First-principles data

As<sub>4</sub>Se<sub>3</sub> (Pnma, #62), H interstitial (H<sub>i</sub>); the study of a defect (r²SCAN+rVV10, against HSE06's band edges); E<sub>f</sub>(defect) at E<sub>F</sub> = (E<sub>V</sub> + E<sub>C</sub>)/2 for the most favorable chemical potentials: 1.68 eV